Simulation summary

We ran DFT (r2SCAN) on Ba$_4$Fe$_3$CrO$_8$ (barium iron chromium oxide) in #123 and found that its computed energy band gap is 0.0 eV.
When Cd$_3$Sb$_2$ (cadmium antimonide) in #137 is calculated with hybrid DFT (HSE06), the computed energy band gap is 0.2 eV.